First-principles data

| crystal | symmetry | system | method | result |
|---|---|---|---|---|
| IrLiNb | P-62m, No. 189 | with the lattice vectors of NbIrZn | r²SCAN | average nearest-neighbor distance 2.645 Å; mean distance d_avg of the 12 nearest atoms from the Li site 2.796 Å |
| Cd2PbS2Te | P3m1 | on the lattice of Cd2HgS2Te | r²SCAN | average nearest-neighbor distance 2.564 Å; mean distance d_avg of the 4 nearest atoms from the Pb site 2.811 Å |
| ScAuGe | F-43m | on the lattice of ScAuSn | r²SCAN | average nearest-neighbor distance 2.801 Å; mean distance d_avg of the 4 nearest atoms from the Ge site 2.801 Å |
| CuAl2-type CuIn2 | I4/mcm, No. 140 | +3% shear, axes [001] and [100] | r²SCAN | average nearest-neighbor distance 2.753 Å; minimum first-shell distance around Cu 2.685 Å; maximum first-shell Cu–neighbour separation r_max 2.841 Å |
| Pt3Ti5 | Im-3m, No. 229 | with the lattice vectors of Ti5Rh3 | r²SCAN | average nearest-neighbor distance 2.687 Å; mean distance d_avg of the 8 nearest atoms from the Pt site 2.687 Å |
| Se2TaTe2W | P3m1, No. 156 | under biaxial strain of +1% in the (0001) plane, other dimensions fixed | r²SCAN+rVV10 | average nearest-neighbor distance 2.638 Å; minimum first-shell distance around Se 2.572 Å; maximum first-shell Se–neighbour separation r_max 2.585 Å |
| O12Tl6W | R-3, No. 148 | with the lattice vectors of Sc6WO12 | r²SCAN | average nearest-neighbor distance 1.980 Å; mean distance d_avg of the 6 nearest atoms from the Tl site 2.170 Å |
| MgYCu4 | F-43m | on the lattice of MgYCo4 | r²SCAN | average nearest-neighbor distance 2.607 Å; mean distance d_avg of the 6 nearest atoms from the Cu site 2.481 Å |